{"formula": "CoAs2O6", "sg": "P-31m, No. 162", "xc": "r2SCAN+U", "computed E_g (direct) [eV]": 3.25}